Task: estimate the r²SCAN result for hexagonal W3V2C5 (P-6m2).
Answer: volume per atom 10.0 A^3/atom

Q: What does HSE give for monoclinic Mg2CdZnSe2S2 (C2)?
A: The volume per atom is 24.3 A^3/atom.